| formula | case | theory | remark | NQCC C_Q for ¹⁷O [MHz] |
|---|---|---|---|---|
| low-density amorphous InGaZnO4 (5.24 g/cm³) | O atom (bonded to 2 In and 2 Zn at 1.96 to 2.21 Å), pristine structure from quench run 2 | r2SCAN with semicore states | such values missed their lab check; a learned potential made the glass | -1.82 |